* interstitial In atom in the vicinity of the a-HfO₂/a-InGaZn₄O₇ interface, 0.4 Å inside a-HfO₂ from interface 1, O coordination number 4 (q = +3) and 3 (q = +1): HSE06 (remark: one site in one model; includes a wider rearrangement of the stack; the defect moves or rebonds away from this site; not converged with the cell's size; its depth differs with its charge; this method missed its lab check) effective correlation energy U (charge +2) -1.41 eV
* V_O defect in the interface region of SiO₂ on GaN(11̄00), distance to interface 1 = 2.3 Å, in a-SiO₂, Si coordination number 2: r²SCAN (remark: one site in one model; the same calculation in HSE06 missed its lab check) effective correlation energy U (charge +1) -0.82 eV
* N_O near the interface of the SiO₂-capped polar faces of Al₀.₂₅Ga₀.₇₅N, 1.3 Å on the a-SiO₂ side of interface 1, Al₀.₂₅Ga₀.₇₅N(0001) metal face, at a site bonded to 1 Ga + 2 Si: TASK (remark: one site in one model; the same calculation in HSE06 missed its lab check) effective correlation energy U (charge 0) 1.79 eV
* an interstitial O2 molecule in amorphous In-Ga oxide (In:Ga = 3:1), mean over sites beside voids: HISS (remark: a learned potential made the glass; not checked against measurements, and a related check on crystals missed) effective correlation energy U 0.44 eV
* interstitial C near the interface of nitrided SiO2 on 4H-SiC(11-20), 7.3 Å into the 4H-SiC from interface 2, bonded to 1 C + 2 Si at charge +2, bonded to 1 C + 3 Si at charge -2: r²SCAN (remark: one site in one model; the same calculation in HSE06 missed its lab check) effective correlation energy U (charge +1) 0.58 eV, effective correlation energy U (charge 0) 1.15 eV, effective correlation energy U (charge -1) 0.16 eV
* V_As defect in the interface region of HfO₂ on GaAs(110), interface 1 (HfO₂ on the upper (110) face of GaAs), 5.0 Å into GaAs, bonded to 4 Ga: TASK (remark: one site in one model; the same calculation in HSE06 missed its lab check) effective correlation energy U (charge +2) -0.42 eV, effective correlation energy U (charge +1) 1.21 eV, effective correlation energy U (charge 0) 0.00 eV
* interstitial H atom in the vicinity of the a-La₂O₃/a-SiO₂ interface, in amorphous La₂O₃, 4.0 Å away from interface 1, relaxed coordination 1 × La + 1 × O in charge state +1 and 3 × La in charge state -1: r²SCAN (remark: one site in one model; includes a wider rearrangement of the stack; the H stays a proton, with its electrons on the stack's own atoms; a charge may be bound only by the small cell; the same calculation in HSE06 missed its lab check) effective correlation energy U (charge 0) -1.52 eV
* vacant Ga site near the interface of pseudomorphic Al₀.₂₅Ga₀.₇₅N on GaN(0001), 4.2 Å deep in GaN from interface 2, the N-polar (0001̄) face of GaN in contact with Al₀.₂₅Ga₀.₇₅N, 4-fold N coordinated: TASK (remark: one site in one model; a broken-symmetry spin state; the same calculation in HSE06 missed its lab check) effective correlation energy U (charge 0) 0.81 eV
* V_Ge center in the near-interface region of SiO₂-on-Si₀.₅Ge₀.₅(001) with Si₀.₅Ge₀.₅ strained in plane to Si, distance into Si₀.₅Ge₀.₅ from interface 2: 4.9 Å, first coordination shell of 2 Ge and 2 Si: HISS (remark: one site in one model; not converged with the cell's size; the same calculation in HSE06 missed its lab check) effective correlation energy U (charge 0) 0.32 eV
* O_i in amorphous InGaZnO₄, at a site where it rests at charge 0 as a peroxide ion, with O bonded to Ga at 1.87 Å, Zn at 2.24 Å, and O bonded to Zn at 2.02 Å, Zn at 2.17 Å, In at 2.31 Å: HSE06 (relaxed in HSE06) (remark: a learned potential made the glass; not checked against measurements, and a related check on crystals missed; one site in one model; includes a lasting rearrangement of the glass) effective correlation energy U -0.67 eV
* H interstitial near the interface of a-SiO₂ and the (2̄01) face of β-phase Ga₂O₃, z = 1.6 Å into a-SiO₂ (z = 0 at interface 2), nearest bonded atoms 1 O at q = +1 and 1 Ga at q = -1: r²SCAN (remark: one site in one model; the H stays a proton, with its electrons on the stack's own atoms; not converged with the cell's size; its depth differs with its charge; the same calculation in HSE06 missed its lab check) effective correlation energy U (charge 0) -3.64 eV
* interstitial O near the interface of amorphous Al2O3 on amorphous InGaZnO4, 4.4 Å into the amorphous InGaZnO4 from interface 1, bonded to 2 O at charge +2, bonded to 2 Ga + 1 Zn at charge -2: r²SCAN (remark: one site in one model; the defect moves or rebonds away from this site; not converged with the cell's size; its depth differs with its charge; the same calculation in HSE06 missed its lab check) effective correlation energy U (charge 0) 0.86 eV